ordered Hf0.5Zr0.5O2 in Cmmm, tungsten incorporated on the zirconium sublattice, atoms exchanged with reservoirs of the pure elements / HSE06 (remark: a hybrid suits this metal reservoir poorly; not checked against measurements) / defect formation enthalpy with the Fermi energy at midgap 4.61 eV / most stable charge state with the Fermi level at midgap 2 e / formation energy at the VBM for charge state +2 -0.71 eV / formation energy at the VBM for charge state +1 2.31 eV / formation energy at the VBM for charge state 0 5.94 eV / formation energy at the VBM for charge state -1 10.10 eV
RuSi in Pm-3m, F trapped at a vacancy of Si, F next to 8 Ru and 6 Si / r2SCAN+rVV10 on rescaled r2SCAN geometries (remark: not checked against measurements) / interstitial F–vacancy binding energy without zero-point correction (positive = attractive) 2.89 eV / Eb(F–vacancy) for interstitial F (positive = bound, incl. r²SCAN ZPE) 2.93 eV